Calculated properties

r2SCAN predicts that monoclinic AuGaSc (C2/m) has a shortest distance from Au to another atom of 2.516 Å.

r2SCAN+D3(BJ) predicts that monoclinic gold monosulfide (P2_1/c) has a shortest distance from Au to another atom of 2.311 Å.

r2SCAN gives monoclinic AgAuSn4 (C2/m) a shortest distance from Au to another atom of 2.751 Å.